Calculated properties

BaAg₂Si₂ [I4/mmm, no. 139] (under biaxial strain of +2% in the (110) plane) was studied in LDA (VWN), where its computed E_gap equals 0.0 eV. Li4CuAsBrCl [Imm2] was studied in hybrid DFT (HSE06), where its computed E_gap equals 1.9 eV.